Simulation summary

When a S-for-O substitution (S_O) in ZnInGaO4 (#160) (ordered model, (1 Ga + 3 Zn)-coordinated O site, neutral, 1e20 defects/cm³, 300 K, relaxation-time approximation) is calculated with r²SCAN + T-matrix and Boltzmann transport (remark: this method missed its lab check; the real, disordered material conducts heat much less well), the mean free path below which phonons carry 50% of the heat is 220 nm.